First-principles data

ωB97M(2)//PBE0-D3(BJ) predicts that the gas-phase reaction B(SiMe3)3 → B(SiMe3)2 + SiMe3 (remark: not checked against measurements) has a BDE at 298 K of 351.1 kJ/mol.

harmonic transition-state theory on r2SCAN+rVV10//rev-vdW-DF2 gives the elementary step AlH(CH₃)₂F* + TiF₃* → Ti(CH₃)F₃* + AlH(CH₃)F* on the Al-terminated (110) surface of γ-TiAl (remark: the same calculation in rev-vdW-DF2 missed its lab check on barriers; the energy of spin polarization is rev-vdW-DF2's; the barrier may be too low, as DFT didn't follow the whole path; the slab's lower magnetic state isn't used) a log10 of the forward rate constant in s⁻¹ at 200 °C, per site at unit coverages of 8.6, a log10 of the forward rate constant in s⁻¹ at 300 °C, per site at unit coverages of 8.9 and a log10 of the forward rate constant in s⁻¹ at 400 °C, per site at unit coverages of 9.2.

optB88-vdW//rev-vdW-DF2 gives HN(CH₃)₂* → N(CH₃)₂* + H* on Si-terminated tetragonal MoSi₂(112) with 14.5 preadsorbed Si atoms/nm² (1.24 nm² surface supercell) (remark: the same calculation in rev-vdW-DF2 missed its lab check on clean surfaces' barriers; the layer is metastable) a reverse E_a relative to isolated adsorbed products of 1.47 eV, a transition-state energy referenced to the vapour-phase reactant of -0.69 eV and a TS energy shift, covered minus clean surface, gas-referenced of -0.26 eV.

r2SCAN predicts that Ta substituting for Ru at the Σ3 (112)[1-10] symmetric tilt grain boundary in CsCl-type RuAl (2.29 solute atoms per nm²) (remark: the solute changed the boundary's structure) has a d_min(Ta-Ru) of 2.47 angstrom, a d_min(Ta-Al) of 2.70 angstrom, a Bader charge of the Ta solute of 0.90 e and an extra boundary-normal displacement of the grains compared with the clean boundary (positive = expansion) of 0.06 angstrom.

scalar-relativistic CCSD(T) gives a neutral Cr atom interacting with a neutral Sb atom in vacuum (spin-polarized (unrestricted), lowest state found) (remark: unlike r2SCAN's) a N↑ − N↓ at 1.5 Å separation of 3.

r2SCAN ΔSCF predicts that a Zn atom (neighbours O at 1.93, 2.02 and 2.06 Å; H at 1.64 Å; nearest metal Zn at 2.74 Å; 1.64 Å from the defect) at an O vacancy holding one H (charge +1; as H on metal; the missing O was bonded to 2 In and 2 Zn; nearest metals Zn at 1.7 Å, In at 2.5 Å, In at 2.7 Å, Zn at 2.8 Å and Ga at 3.1 Å) in a-In–Ga–Zn–O with cation ratio In:Ga:Zn = 5:1:3 (remark: not checked against measurements; a learned potential made the glass; includes a lasting rearrangement of the glass; without the cell's charged background, about 0.2 eV higher per unit of positive charge) has a Zn 2p core-level binding energy shift relative to the Zn average in the defect-free film of 0.38 eV.

B3LYP-D4/C-PCM predicts that the first intermediate in the aqueous cleavage of the Si-O bond of Si(OSiH3)(OH)2-OSiH3 (a cluster model of SiO2) by water (helped by acetic acid) (3 further explicit waters, etchant at 1 mol/L, associative path; at this point: adduct) has a Si–O(leaving group) distance of 1.663 angstrom.

LAK gives interstitial O in a stack of amorphous HfO2 and amorphous SiO2 between TiN(001) electrodes with 1.7 more O per nm² (3.2 Å inside the electrode from interface 1 (with the amorphous HfO2), 8.6×10¹³ per cm²) (remark: one site in one model; only its sign was checked against measurements) a change in electron barrier height, ΔΦ_B,n (positive = higher EWF) of -0.03 eV.

r2SCAN+rVV10 predicts that the band of the As-H stretch of AsH bonded to Al and C (one mode per cell) at the reacting site after the step AsH2C(CH3)3(g) → AsHC(CH3)3* + H* (at two bonded surface atoms (bare Al and bare As)) on clean AlAs(110) (1.4 nm² cell) (remark: the product may have lower forms) has an ω_harm of 2162 1/cm, an anharmonicity-corrected wavenumber (Morse model) of 2081 1/cm and a harmonic frequency with H replaced by D of 1539 1/cm.

r2SCAN+rVV10 predicts that a surface Ir atom (bonded to 9 Ir, and to N of the adsorbate; 1.2 Å below the adsorbate-free surface's top heavy atom) beside reacted pyridine (split into C5H4N (on Ir and O) and H (on Ir)) on O-covered Ir(111) (0.25 ML, fcc sites, 2×2) (adsorbed at an areal density of 0.98/nm²) (remark: other products may be lower) has a lower end of the Ir–Ir bond-length range of 2.68 angstrom, a largest bond length d(Ir–Ir) of 2.76 angstrom and a r(Ir_surf–N_ads) of 2.09 angstrom.

rev-vdW-DF2//r2SCAN+rVV10 gives the reaction Hf(MeCp)2Me(OMe) → Hf(MeCp)2(OMe)* + Me* (Hf(MeCp)2Me(OMe) = methoxo(methyl)bis(methylcyclopentadienyl)hafnium) on non-crystalline Al₂O₃ with 7.2 surface OH groups per square nanometer (2.22 nm² surface unit cell) (remark: r2SCAN+rVV10 missed its lab check on barriers; one patch of a glass that a learned potential made; the slab has a lower form) an apparent barrier (transition state vs. separated reactants) of -0.02 eV.

r2SCAN+rVV10 gives a free-standing Hf₀.₅Zr₀.₅O₂ slab (parent phase: polar orthorhombic Pca21, orientation: (111), cation layers: 2) (polar c axis, layer-by-layer Hf/Zr ordering, coverage of 4 H₂O on each face with 1 H⁺ relocated from the positive to the negative face, both per 45 Å²) (remark: the same calculation in HSE06 missed its lab check; some molecules are loosely bound and turn easily; sensitive to the arrangement of H; the k-mesh can miss a band edge) an ionization energy (IE) from the bulk VBM at the face with positive polarization charge of 6.17 eV and an ionization energy from the bulk VBM at the negative polar surface of 5.14 eV.